With RPBE//rev-vdW-DF2, we obtain for Ir(EtCp)(cod) adsorbed on Ir(111) precovered with 0.6 (EtCp) per nm² (1.61 nm² cell, cod: 1,5-cyclooctadiene) (remark: the same calculation in rev-vdW-DF2 missed its lab check on clean surfaces) an adsorption energy (negative if bound) of 0.69 eV.

Calculations on HNMe2 adsorbed on bare bixbyite In2O3(111) (adsorbed as the whole molecule, 0.56 per square nanometre) with r2SCAN+rVV10 yield an adsorption energy (negative if bound) of -1.43 eV.

With rev-vdW-DF2, we obtain for WO3 on W(110) (remark: this method missed its lab check) an adsorption energy (negative if bound) of -6.03 eV and a formation energy (against W(s), H2O(g) and H2(g)) of -2.92 eV.

Calculations on MeOH adsorbed on bare AlN(10-10) (coverage 1.08 per nm², intact) with HSE06-D3//r2SCAN+rVV10 (remark: not checked against measurements; at best metastable, as a reacted form is lower in r2SCAN+rVV10) yield an adsorption energy (negative if bound) of -1.61 eV.

Calculations on BH2N(CH3)2 on Mo(111) with rev-vdW-DF2 (remark: this method missed its lab check) yield an adsorption energy (negative if bound) of -1.92 eV and a formation energy (against BH3(g), NH3(g), CH4(g) and H2(g)) of -1.71 eV.

With RPBE//rev-vdW-DF2, we obtain for MoOBr4 adsorbed on Si-terminated Mo3Si(110) (remark: the same calculation in rev-vdW-DF2 missed its lab check) an adsorption energy (negative if bound) of -1.87 eV and a formation energy (against Mo(s), HBr(g), H2O(g) and H2(g)) of -2.82 eV.

Calculations on Si2Cl6 adsorbed on the clean β-Ga2O3(010) surface (adsorbed as the whole molecule, 0.73 per square nanometre) with RPBE-D3//r2SCAN+rVV10 (remark: not checked against measurements; partly dissociated, with a bond stretched by over 18%; the surface is metastable, as it has a lower form; at best metastable, as a reacted form is lower in r2SCAN+rVV10) yield an adsorption energy (negative if bound) of -1.93 eV.

With HSE06-D3//r2SCAN+rVV10, we obtain for GeH4 adsorbed on fluorinated monoclinic HfO2(-111), with 18.3 F per nm² (coverage 0.76 per nm², intact) (remark: not checked against measurements; the surface is metastable, as it has a lower form) an adsorption energy (negative if bound) of -0.38 eV.